Computed values

Ag$_2$BiAlS$_4$ (Pmn2$_1$, orthorhombic) was studied in r²SCAN, where its vibrational Helmholtz free energy at 50 K equals 32 meV/atom, its vibrational Helmholtz free energy at 100 K equals 26 meV/atom, its vibrational Helmholtz free energy at 200 K equals 3 meV/atom, its vibrational Helmholtz free energy at 298 K equals -31 meV/atom, its vibrational Helmholtz free energy at 600 K equals -177 meV/atom and its vibrational Helmholtz free energy at 1000 K equals -429 meV/atom.

Mg2GaCr3S8 (R-3m) was studied in r²SCAN, where its vibrational Helmholtz free energy at 50 K equals 46 meV/atom, its vibrational Helmholtz free energy at 100 K equals 44 meV/atom, its vibrational Helmholtz free energy at 200 K equals 33 meV/atom, its vibrational Helmholtz free energy at 298 K equals 13 meV/atom, its vibrational Helmholtz free energy at 600 K equals -91 meV/atom and its vibrational Helmholtz free energy at 1000 K equals -286 meV/atom.

CoTiF$_6$ (R$\bar{3}$, rhombohedral) was studied in r2SCAN+U, where its vibrational Helmholtz free energy at 50 K equals 55 meV/atom, its vibrational Helmholtz free energy at 100 K equals 53 meV/atom, its vibrational Helmholtz free energy at 200 K equals 41 meV/atom, its vibrational Helmholtz free energy at 298 K equals 21 meV/atom, its vibrational Helmholtz free energy at 600 K equals -78 meV/atom and its vibrational Helmholtz free energy at 1000 K equals -267 meV/atom.

Ba$_3$La$_4$O$_9$ (R3, rhombohedral) was studied in r²SCAN, where its vibrational Helmholtz free energy at 50 K equals 39 meV/atom, its vibrational Helmholtz free energy at 100 K equals 35 meV/atom, its vibrational Helmholtz free energy at 200 K equals 17 meV/atom, its vibrational Helmholtz free energy at 298 K equals -11 meV/atom, its vibrational Helmholtz free energy at 600 K equals -138 meV/atom and its vibrational Helmholtz free energy at 1000 K equals -365 meV/atom.

Cu2Mn3O8 (C2/m) was studied in r2SCAN+U, where its vibrational Helmholtz free energy at 50 K equals 75 meV/atom, its vibrational Helmholtz free energy at 100 K equals 74 meV/atom, its vibrational Helmholtz free energy at 200 K equals 68 meV/atom, its vibrational Helmholtz free energy at 298 K equals 55 meV/atom, its vibrational Helmholtz free energy at 600 K equals -18 meV/atom and its vibrational Helmholtz free energy at 1000 K equals -169 meV/atom.

LaAg$_2$Si$_2$ (I4/mmm, tetragonal) was studied in r²SCAN, where its vibrational Helmholtz free energy at 50 K equals 31 meV/atom, its vibrational Helmholtz free energy at 100 K equals 26 meV/atom, its vibrational Helmholtz free energy at 200 K equals 6 meV/atom, its vibrational Helmholtz free energy at 298 K equals -25 meV/atom, its vibrational Helmholtz free energy at 600 K equals -164 meV/atom and its vibrational Helmholtz free energy at 1000 K equals -407 meV/atom.

Within r²SCAN, InAlP2 (P-4m2) is found to have a vibrational Helmholtz free energy at 50 K of 47 meV/atom, a vibrational Helmholtz free energy at 100 K of 44 meV/atom, a vibrational Helmholtz free energy at 200 K of 31 meV/atom, a vibrational Helmholtz free energy at 298 K of 9 meV/atom, a vibrational Helmholtz free energy at 600 K of -100 meV/atom and a vibrational Helmholtz free energy at 1000 K of -302 meV/atom.

Within r²SCAN, perovskite TbRhO$_3$ is found to have a vibrational Helmholtz free energy at 50 K of 64 meV/atom, a vibrational Helmholtz free energy at 100 K of 62 meV/atom, a vibrational Helmholtz free energy at 200 K of 53 meV/atom, a vibrational Helmholtz free energy at 298 K of 36 meV/atom, a vibrational Helmholtz free energy at 600 K of -53 meV/atom and a vibrational Helmholtz free energy at 1000 K of -227 meV/atom.